crystal, space group, case, theory, result
ZrCo6Ge6, P6/mmm, "+3% biaxial strain in the (0001) plane, other dimensions held", GGA-PBE, mean nearest-neighbor separation 2.479 Å; shortest Ge–neighbor distance in the first coordination shell 2.459 Å; longest Ge–X distance (X = first-shell neighbor) 2.701 Å
Ge2Cr2O5, P-3m1, -, DFT-LDA, net magnetic moment μ 0.52 μ_B/atom